## HoBeSi (P-6m2)
r2SCAN meta-GGA results
energy of formation: -0.70 eV per atom

## magnesium zinc sulfide (Mg26ZnS27) (F-43m, No. 216)
r2SCAN meta-GGA results
energy of formation: -1.62 eV per atom